r²SCAN+rVV10 predicts that one CO2 molecule in SiO2 (amorphous, low density) (diffusion bottleneck in a single cell, its center 2.91 Å from the closest atom of the guest-free glass, closest contact d(O···O) = 2.93 Å) (remark: the glass is a bond-switching model; one of the path's saddles is unconfirmed, so the barrier may be too low; the top is approximate, as no saddle converged) has a jump distance of 1.6 Å, a largest net atomic displacement in the glass network on barrier crossing of 0.5 Å, a hopping barrier for that one jump from its shallower minimum, using coarser settings of 0.01 eV and a single-jump E_a from the more stable side (coarser settings) of 0.09 eV. r²SCAN+rVV10 predicts that one H2 molecule in SnO2 glass (at one cell's bottleneck, in a ring of 4 Sn and 4 O atoms, centred 1.57 Å from the nearest atom of the undisturbed glass, closest contact H to O 1.82 Å) (remark: a learned potential made the glass; bonds of the glass change; for the intact gas, which may also react with the glass) has a jump distance of 3.5 Å, a largest net atomic displacement in the glass network on barrier crossing of 0.5 Å, a hopping barrier for that one jump from its shallower minimum, using coarser settings of 0.99 eV and a single-jump E_a from the more stable side (coarser settings) of 1.76 eV. r²SCAN+rVV10 predicts that one H2 molecule in Sc2O3 glass (at one cell's bottleneck, in a ring of 4 Sc and 4 O atoms, centred 1.4 Å from the nearest atom of the undisturbed glass, closest contact H to O 1.59 Å) (remark: a learned potential made the glass; bonds of the glass change; for the intact gas, which may also react with the glass; a lower path may be missing) has a jump distance of 5.0 Å, a largest net atomic displacement in the glass network on barrier crossing of 0.3 Å, a hopping barrier for that one jump from its shallower minimum, using coarser settings of 1.19 eV and a single-jump E_a from the more stable side (coarser settings) of 1.27 eV. r²SCAN+rVV10 gives one Ne atom in amorphous MgAl2O4 (at one cell's bottleneck, in a ring of 5 Al, 1 Mg and 6 O atoms, centred 1.8 Å from the nearest atom of the undisturbed glass, closest contact Ne to Mg 2.08 Å) (remark: a learned potential made the glass) a jump distance of 3.9 Å, a largest net atomic displacement in the glass network on barrier crossing of 0.9 Å, a hopping barrier for that one jump from its shallower minimum, using coarser settings of 0.40 eV and a single-jump E_a from the more stable side (coarser settings) of 1.09 eV. r²SCAN+rVV10 predicts that one N2 molecule in Na2Si2O5 glass (at one cell's bottleneck, in a ring of 4 Na, 3 Si and 7 O atoms, centred 1.28 Å from the nearest atom of the undisturbed glass, closest contact N to Na 2.48 Å) (remark: a learned potential made the glass; bonds of the glass change; a lower path may be missing) has a jump distance of 2.7 Å, a largest net atomic displacement in the glass network on barrier crossing of 1.9 Å, a hopping barrier for that one jump from its shallower minimum, using coarser settings of 0.28 eV and a single-jump E_a from the more stable side (coarser settings) of 0.43 eV. r²SCAN+rVV10 gives one N2 molecule in a-SiN:H with 20 at.% H (Si44N62H26 model) (at one cell's bottleneck, in a ring of 10 Si and 10 N atoms, centred 1.68 Å from the nearest atom of the undisturbed glass, closest contact N to H 2.06 Å) (remark: the glass is a bond-switching model; for the intact gas, which may also react with the glass) a jump distance of 4.0 Å, a largest net atomic displacement in the glass network on barrier crossing of 0.6 Å, a hopping barrier for that one jump from its shallower minimum, using coarser settings of 0.04 eV and a single-jump E_a from the more stable side (coarser settings) of 1.59 eV. r²SCAN+rVV10 gives one He atom in GeO2 glass (at one cell's bottleneck, in a ring of 7 Ge and 7 O atoms, centred 2.27 Å from the nearest atom of the undisturbed glass, closest contact He to O 2.55 Å) (remark: a learned potential made the glass) a jump distance of 5.6 Å, a largest net atomic displacement in the glass network on barrier crossing of 0.0 Å, a hopping barrier for that one jump from its shallower minimum, using coarser settings of 0.15 eV and a single-jump E_a from the more stable side (coarser settings) of 0.15 eV. r²SCAN+rVV10 predicts that one He atom in amorphous La2Si2O7 (at one cell's bottleneck, in a ring of 4 La and 4 O atoms, centred 1.65 Å from the nearest atom of the undisturbed glass, closest contact He to O 2.08 Å) (remark: a learned potential made the glass; bonds of the glass change) has a jump distance of 5.1 Å, a largest net atomic displacement in the glass network on barrier crossing of 0.2 Å, a hopping barrier for that one jump from its shallower minimum, using coarser settings of 0.66 eV and a single-jump E_a from the more stable side (coarser settings) of 0.71 eV.